DFT results

Q: What does rev-vdW-DF2 give for the transition state for diffusion of B into the stepped Rh(211) surface (1.4 B atoms/nm², between its most stable site up to 2.15 Å deep and that 2.15 to 4.3 Å deep)?
A: The wavenumber ν̃ of the lower of two localised B modes across the path in a static lattice is 434 1/cm and the B vibrational frequency (higher of two transverse modes, frozen lattice) is 829 1/cm.

Task: estimate the PBEsol result for the band of the O-H stretch of hydrogen-bonded OH bonded to Si (one mode per cell) at the reacting site after the step O-MoOCl3* + H2O → O-MoOCl2(OH)* + HCl (earlier: MoOCl4 binds at O-H and loses Cl as HCl) on α-cristobalite SiO2(101) slab bearing 4.9 single silanols (≡Si-OH) per square nanometer of surface (simulation cell of 1.6 nm²) (remark: the product may have lower forms).
Answer: avg. bond length (stretching bonds) 0.995 Å

Q: What does rev-vdW-DF2 give for the saddle point for F migration into the Si-terminated (10-12) surface of TaSi2 (9.8 F/nm² (10/cell), weakest-bound adatom, surface ↔ subsurface (≤ 2.15 Å deep), most stable site of each, rest on the surface) (remark: the layer reconstructs the surface, and other reconstructions may be lower; the saddle leads to a state with another adatom moved)?
A: The maximum host-atom displacement induced by all F atoms in the cell is 1.33 Å and the energy cost of the host-lattice distortion caused by all F atoms in the cell together is 5.51 eV.

Q: What does HSE06 ΔSCF on r²SCAN+rVV10 geometries give for a Ge atom (bonded to 4 H) of intact adsorbed GeH4 on fluorinated (001)-oriented m-HfO2 slab with 7.6 bridge-bonded F atoms per nm² (surface coverage 0.95 nm⁻²) (remark: its lab check passed, but had no case like this; one of several forms of this termination; the surface is metastable, as it has a lower form; a 3p hole stands in for the 3d one)?
A: The Ge 3d5/2 BE (vs. E_vac of the adsorbate-free surface, one-point calibration to experiment) is 36.65 eV.